Computed values

With optB88-vdW//rev-vdW-DF2, we obtain for the reaction Ru(tmm)(CO)3(g) + 6 AlH3(N(CH3)3)(g) → RuAl6(s) + CH3C(CH2)CH3(g) + 6 N(CH3)3(g) + 3 CO(g) + 8 H2(g) (tmm: trimethylenemethane) (remark: this method missed its lab check, putting depositions too far uphill) an electronic reaction energy of 0.24 eV, a reaction free energy with each gas at 1 bar (200 °C) of -6.71 eV, a reaction free energy with each gas at 1 bar (300 °C) of -8.09 eV and a reaction free energy with each gas at 1 bar (400 °C) of -9.47 eV.
With r2SCAN+rVV10//rev-vdW-DF2, we obtain for the reaction Ni(acac)2(g) + Si2H6(g) → NiSi2(s) + 3 C2H2(g) + 4 CO(g) + 7 H2(g) (acac: acetylacetonate) (remark: this method missed its lab check, putting depositions too far uphill) an electronic reaction energy of 13.04 eV, a reaction free energy with each gas at 1 bar (200 °C) of 3.58 eV, a reaction free energy with each gas at 1 bar (300 °C) of 1.92 eV and a reaction free energy with each gas at 1 bar (400 °C) of 0.25 eV.
With optB88-vdW//rev-vdW-DF2, we obtain for the reaction Ru(cod)(CO)3(g) + 4 N2H4(g) → Ru(s) + 8 HCN(g) + 3 CO(g) + 10 H2(g) (cod: 1,5-cyclooctadiene) (remark: this method missed its lab check, putting depositions too far uphill) an electronic reaction energy of 11.60 eV, a reaction free energy with each gas at 1 bar (200 °C) of -2.22 eV, a reaction free energy with each gas at 1 bar (300 °C) of -4.49 eV and a reaction free energy with each gas at 1 bar (400 °C) of -6.79 eV.
Calculations on the reaction 1/2 [RhCl3]2(g) + 3/2 H2(g) → Rh(s) + 3 HCl(g) with r2SCAN+rVV10//rev-vdW-DF2 (remark: this method missed its lab check, putting depositions too far uphill) yield an electronic reaction energy of -1.63 eV, a reaction free energy with each gas at 1 bar (200 °C) of -2.24 eV, a reaction free energy with each gas at 1 bar (300 °C) of -2.37 eV and a reaction free energy with each gas at 1 bar (400 °C) of -2.49 eV.
With optB88-vdW//rev-vdW-DF2, we obtain for the reaction Ti(CH3)Cl3(g) + 7/2 SiH3N(CH3)2(g) → TiSi2(s) + 7/2 CH3NCH2(g) + 3/2 SiCl2(g) + 13/2 H2(g) + CH4(g) (remark: this method missed its lab check, putting depositions too far uphill) an electronic reaction energy of 6.25 eV, a reaction free energy with each gas at 1 bar (200 °C) of 0.79 eV, a reaction free energy with each gas at 1 bar (300 °C) of -0.18 eV and a reaction free energy with each gas at 1 bar (400 °C) of -1.16 eV.
Calculations on the reaction Mo(CH2CHCHCH2)3(g) + 3/2 (CH3)2NNH2(g) → Mo(s) + 3/2 CH3NCH2(g) + 21/4 C2H4(g) + 3/2 HCN(g) with r2SCAN+rVV10//rev-vdW-DF2 (remark: this method missed its lab check, putting depositions too far uphill) yield an electronic reaction energy of 3.25 eV, a reaction free energy with each gas at 1 bar (200 °C) of -2.04 eV, a reaction free energy with each gas at 1 bar (300 °C) of -3.04 eV and a reaction free energy with each gas at 1 bar (400 °C) of -4.02 eV.
Calculations on the reaction NiCp2(g) + SiH4(g) → NiSi(s) + 2 CpH(g) + H2(g) with optB88-vdW//rev-vdW-DF2 (remark: this method missed its lab check, putting depositions too far uphill) yield an electronic reaction energy of -1.95 eV, a reaction free energy with each gas at 1 bar (200 °C) of -2.45 eV, a reaction free energy with each gas at 1 bar (300 °C) of -2.57 eV and a reaction free energy with each gas at 1 bar (400 °C) of -2.69 eV.
With optB88-vdW//rev-vdW-DF2, we obtain for the reaction IrF6(g) + 3 H2(g) → Ir(s) + 6 HF(g) (remark: this method missed its lab check, putting depositions too far uphill) an electronic reaction energy of -5.59 eV, a reaction free energy with each gas at 1 bar (200 °C) of -6.80 eV, a reaction free energy with each gas at 1 bar (300 °C) of -7.13 eV and a reaction free energy with each gas at 1 bar (400 °C) of -7.45 eV.
Calculations on the reaction 3/10 Mo3Si(s) + MoCl5(g) → 19/10 MoCl2(s) + 3/10 SiCl4(g) with rev-vdW-DF2 (remark: this method missed its lab check, putting depositions too far uphill) yield an electronic reaction energy of -2.72 eV, a reaction free energy with each gas at 1 bar (200 °C) of -1.80 eV, a reaction free energy with each gas at 1 bar (300 °C) of -1.62 eV and a reaction free energy with each gas at 1 bar (400 °C) of -1.44 eV.
With rev-vdW-DF2, we obtain for the reaction Rh(CH2CHCH2)3(g) + 5/2 SiH2Cl2(g) → RhSi(s) + 3 CH3CHCH2(g) + 3/2 SiCl2(g) + 2 HCl(g) (remark: this method missed its lab check, putting depositions too far uphill) an electronic reaction energy of -0.06 eV, a reaction free energy with each gas at 1 bar (200 °C) of -2.39 eV, a reaction free energy with each gas at 1 bar (300 °C) of -2.88 eV and a reaction free energy with each gas at 1 bar (400 °C) of -3.37 eV.
Calculations on the reaction Co(CO)3(NO)(g) + 3/2 Al(CH3)2Cl(g) → CoAl(s) + 1/2 AlCl3(g) + HCN(g) + 4 CO(g) + 2 H2(g) + CH4(g) with RPBE//rev-vdW-DF2 (remark: this method missed its lab check, putting depositions too far uphill) yield an electronic reaction energy of 2.41 eV, a reaction free energy with each gas at 1 bar (200 °C) of -1.60 eV, a reaction free energy with each gas at 1 bar (300 °C) of -2.32 eV and a reaction free energy with each gas at 1 bar (400 °C) of -3.02 eV.
Calculations on the reaction [RuF5]2(g) + 14 SiH2Cl2(g) → Ru2Si3(s) + 5 SiCl2F2(g) + 6 SiHCl3(g) + 11 H2(g) with optB88-vdW//rev-vdW-DF2 (remark: this method missed its lab check, putting depositions too far uphill) yield an electronic reaction energy of -22.60 eV, a reaction free energy with each gas at 1 bar (200 °C) of -26.06 eV, a reaction free energy with each gas at 1 bar (300 °C) of -26.69 eV and a reaction free energy with each gas at 1 bar (400 °C) of -27.33 eV.